Calculated properties

| Compound | Theory | Remark | Thermochemical onset at 0 K [eV] |
|---|---|---|---|
| dissociative electron capture by gaseous HfFCl$_2$ to give HfFCl + Cl⁻ | r²SCAN-D4//ωB97X-D3(BJ) | not checked against measurements | 1.86 |